DFT results

r²SCAN+rVV10 predicts that NiPt3Si4Ge4 (P4/mmm) (remark: doubtful: it includes the strain energy of another functional's geometry) has an E_mix (ref. NiSiGe and PtSiGe, both P4/mmm) of 11.96 meV atom⁻¹.